| compound | experimental value | method | elastic constant C33 [GPa] | elastic constant C44 [GPa] | elastic constant C66 [GPa] |
|---|---|---|---|---|---|
| bcc Rb | C44 1.71 GPa (cubic, single crystal, 170 K) | revPBE+D3 | 3.3 | 2.2 | 2.2 |